1. HfPt5 (P2/m, monoclinic): GGA-PBEsol density of states within about 0.4 eV of the Fermi level 0.734 states/eV per atom, highest zone-centre vibration of the computed cell 183.0 cm⁻¹
2. Na4AuIBrCl (P2/m, monoclinic), -1.6% [001] uniaxial strain: r2SCAN meta-GGA energy relative to the unstrained cell 0.615 meV/atom, uniaxial stress, positive in tension -0.453 GPa